Simulation summary

PtNi<sub>4</sub> in I4/m; hybrid DFT (HSE06) (remark: doubtful: it relaxed to a cell whose proportions differ from the given one's by over 8%); magnetic moment 0.8 μB per atom
Ti<sub>3</sub>MnFe<sub>2</sub> in P4/mmm, external pressure of 4 GPa; DFT (r2SCAN); magnetic moment 0.1 μB per atom
IrPt<sub>2</sub>Fe in Pmmm; hybrid DFT (HSE06) (remark: not the ground state); magnetic moment 1.4 μB per atom
CoIn in Pm-3m, at the lattice parameters of RhIn; DFT (r2SCAN); magnetic moment 0.6 μB per atom
FeCo<sub>2</sub>PdN in P4/mmm; optB86b-vdW; magnetic moment 1.2 μB per atom
ordered MnS<sub>0.25</sub>Te<sub>0.75</sub> in R3m; DFT (PBEsol) (remark: not the ground state); magnetic moment 2.4 μB per atom
Sr<sub>2</sub>Cr<sub>3</sub>As<sub>2</sub>O<sub>2</sub> in I-4m2, external pressure of 8 GPa; r²SCAN+rVV10; magnetic moment 0.3 μB per atom
Fe3Al2Sn in P-3m1; DFT (r2SCAN); magnetic moment 1.0 μB per atom